With HSE06, we obtain for Na3Ag2AuF6 [C2/m] a computed energy gap of 3.56 eV.
Calculations on Mg1 O2 Zn1 [P4/nmm, tetragonal] (4 + 4 superlattice) with TASK yield a computed energy gap of 3.12 eV. In experiments on Mg0.5Zn0.5O (alloy), the band gap is 4.5 eV (film, metastable solid solution).
Calculations on NbRuZn [P63/mmc] with PBEsol (remark: without LO-TO splitting) yield a highest phonon wavenumber at q = 0 (without LO–TO splitting) of 272 cm^-1.
Calculations on Sr2Cd2SiGe [P4mm] with optPBE-vdW yield a mean atomic volume of 26.7 Å3/atom.
With PBEsol, we obtain for In2GaAlP4 [Pm] (-2% uniaxial strain along [010]) a computed lowest direct bandgap of 0.894 eV.
Calculations on B2 RuAl [Pm$\bar{3}$m, cubic] (+0.75% biaxial strain in the (110) plane) with LDA (remark: without LO-TO splitting) yield a highest phonon wavenumber at q = 0 (without LO–TO splitting) of 329 cm^-1.
Calculations on Al1 Ca2 Si1 [Amm2, orthorhombic] with PBEsol yield a Poisson's ratio from the Hill-averaged bulk and shear moduli of 0.209, a polycrystalline longitudinal sound velocity of 6.414 km/s, a shear sound speed (polycrystalline) of 3.889 km/s and a Debye temperature from elastic constants of 436.2 K.
Calculations on C1 Hf4 N3 [Cmmm, orthorhombic] with TPSS (remark: doubtful: it includes the strain energy of another functional's geometry) yield a formation energy per atom of -1.71 eV atom⁻¹.